orthorhombic CaCu2Pt3 (space group Cmmm) by DFT-r2SCAN -> formation energy from the elements -0.51 eV/atom
rhombohedral scandium oxide (Sc2O3) (space group R-3c) by MACE-MPA-0+D3(BJ) (machine-learned potential) -> formation energy from the elements -3.75 eV/atom; vs expt.: Sc2O3 (cubic, Ia-3): formation enthalpy -1909 kJ/mol
ZnCd7S2Se2Te4 (space group Pm) by PET-OMat-S (machine-learned potential) -> formation energy from the elements -0.53 eV/atom
monoclinic AlGa2N6Sc3 (space group Cm) by DFT-r2SCAN (remark: doubtful: it includes the strain energy of another functional's geometry) -> formation energy from the elements -1.40 eV/atom
hexagonal As2S3Y4 (space group P-6m2) by DFT-PBEsol -> formation energy from the elements -1.65 eV/atom
orthorhombic NbO4Ru (space group Cmmm) by optB88-vdW (remark: doubtful: it includes the strain energy of another functional's geometry) -> formation energy from the elements -2.11 eV/atom
trigonal Hf3O8Sn (space group P3m1) by DFT-PBEsol -> formation energy from the elements -2.81 eV/atom
orthorhombic AlCN3Ta3 (space group Pmm2) by MACE-MPA-0 (machine-learned potential) -> formation energy from the elements -0.81 eV/atom
monoclinic Hf2Si8TiV (space group Cm) by RPBE (remark: doubtful: it includes the strain energy of another functional's geometry) -> formation energy from the elements -0.40 eV/atom
monoclinic C7Hf6Ta (space group C2/m) by PET-OMAD-S (machine-learned potential) -> formation energy from the elements -1.00 eV/atom
wurtzite SiGe (space group P63mc) by DFT-r2SCAN -> formation energy from the elements 0.03 eV/atom
monoclinic PdSi2Ti (space group P21/m) by DFT-PBEsol -> formation energy from the elements -0.55 eV/atom
Na3AsS4 (space group I-43m) by DFT (LDA) (remark: doubtful: it includes the strain energy of another functional's geometry) -> formation energy from the elements -0.84 eV/atom
hexagonal NbSSe (space group P63mc) by DFT-r2SCAN (remark: doubtful: it includes the strain energy of another functional's geometry) -> formation energy from the elements -1.09 eV/atom
MgCdZnO3 (space group Cm) by SevenNet-0 (machine-learned potential) -> formation energy from the elements -1.70 eV/atom
rhombohedral BiO6Ru2Ti (space group R3) by DFT-r2SCAN (remark: doubtful: it includes the strain energy of another functional's geometry) -> formation energy from the elements -1.58 eV/atom
RuS2 (space group Pnnm) by PBE+rVV10L (remark: doubtful: it includes the strain energy of another functional's geometry) -> formation energy from the elements -0.63 eV/atom; vs expt.: RuS2 (Pa-3): formation enthalpy -201 kJ/mol
orthorhombic gold(III) oxide (Au2O3) (space group Fdd2) by PBE+D4 (remark: doubtful: it includes the strain energy of another functional's geometry) -> formation energy from the elements -0.10 eV/atom; vs expt.: formation enthalpy -12.98 kJ/mol (298 K)
monoclinic ordered BiSbSe0.5Te2.5 (space group C2/m) by rev-vdW-DF2 -> formation energy from the elements -0.20 eV/atom
rhombohedral C5Ta4Zr (space group R-3m) by PET-OMAD-S (machine-learned potential) -> formation energy from the elements -0.77 eV/atom
GaAl3N4 (space group Cm) by DFT-PBEsol -> formation energy from the elements -1.29 eV/atom
trigonal titanium dioxide (TiO2) (space group P3121) by LAK (remark: doubtful: it includes the strain energy of another functional's geometry) -> formation energy from the elements -3.26 eV/atom; vs expt.: TiO2 (rutile, P42/mnm): formation enthalpy -944.6 kJ/mol (298 K)
orthorhombic C4HfNbTa2 (space group Cmmm) by DFT-PBEsol (remark: doubtful: it includes the strain energy of another functional's geometry) -> formation energy from the elements -0.77 eV/atom
trigonal BGaP2 (space group P3m1) by SCAN (remark: doubtful: it includes the strain energy of another functional's geometry) -> formation energy from the elements -0.16 eV/atom